{"compound": "C-face 3C-SiC(111) terminated with 2/3 H and 1/3 Cl under −0.5% strain", "method": "GGA-PBEsol", "energy change upon grafting [eV per site]": 0.283}
{"compound": "equimolar mixed monolayer of CN, F and P chemisorbed on C-terminated 3C-SiC(111) strained by +2%", "method": "VASP (PBE)", "energy change upon grafting [eV per site]": 0.520, "ionisation energy [eV]": 9.02, "electron affinity [eV]": 7.79}